r2SCAN+rVV10 gives NbPbRbSe4 (P2_1/m) a mean Bader basin volume (Rb) of 29.0 Å³, a mean Bader basin volume (Pb) of 25.9 Å³, a mean Bader basin volume (Nb) of 15.5 Å³ and a mean Bader basin volume (Se) of 38.6 Å³.

r2SCAN+U predicts that LiFe5O8 (P4332) has a mean Bader basin volume (Li) of 2.9 Å³, a mean Bader basin volume (Fe) of 8.2 Å³ and a mean Bader basin volume (O) of 12.7 Å³.

r2SCAN+rVV10 gives InLa3Sb (Fmmm) a mean Bader basin volume (La) of 27.6 Å³, a mean Bader basin volume (In) of 38.7 Å³ and a mean Bader basin volume (Sb) of 38.3 Å³.

r2SCAN+rVV10 gives Cs5As2Cl2 (Cmce) a mean Bader basin volume (Cs) of 39.8 Å³, a mean Bader basin volume (As) of 42.6 Å³ and a mean Bader basin volume (Cl) of 38.6 Å³.

r2SCAN meta-GGA predicts that Rh8Ru (I4/mmm) has a mean Bader basin volume (Ru) of 13.2 Å³ and a mean Bader basin volume (Rh) of 13.8 Å³.

r2SCAN meta-GGA predicts that IrCoTi2Y (I4mm) has a mean Bader basin volume (Y) of 15.7 Å³, a mean Bader basin volume (Ti) of 11.4 Å³, a mean Bader basin volume (Co) of 21.8 Å³ and a mean Bader basin volume (Ir) of 29.1 Å³.

r2SCAN meta-GGA gives KCa2IO6 (Pmn21) a mean Bader basin volume (K) of 19.0 Å³, a mean Bader basin volume (Ca) of 12.6 Å³, a mean Bader basin volume (I) of 8.4 Å³ and a mean Bader basin volume (O) of 15.6 Å³.

r2SCAN meta-GGA predicts that LuCu4Al8 (I4/mmm) has a mean Bader basin volume (Lu) of 15.4 Å³, a mean Bader basin volume (Cu) of 18.5 Å³ and a mean Bader basin volume (Al) of 12.8 Å³.

r2SCAN+U predicts that WTiO4 (P2/m) has a mean Bader basin volume (Ti) of 6.9 Å³, a mean Bader basin volume (W) of 10.8 Å³ and a mean Bader basin volume (O) of 12.2 Å³.

r2SCAN meta-GGA gives Rb6Ge2O7 (P21/c) a mean Bader basin volume (Rb) of 26.1 Å³, a mean Bader basin volume (Ge) of 8.2 Å³ and a mean Bader basin volume (O) of 18.5 Å³.

r2SCAN meta-GGA predicts that tolovkite (IrSbS) (P2_13) has a mean Bader basin volume (Ir) of 19.0 Å³, a mean Bader basin volume (Sb) of 19.0 Å³ and a mean Bader basin volume (S) of 18.0 Å³.

r2SCAN meta-GGA predicts that Pt4MnSr2Si3 (P-4m2) has a mean Bader basin volume (Sr) of 16.8 Å³, a mean Bader basin volume (Mn) of 12.5 Å³, a mean Bader basin volume (Pt) of 24.8 Å³ and a mean Bader basin volume (Si) of 13.8 Å³.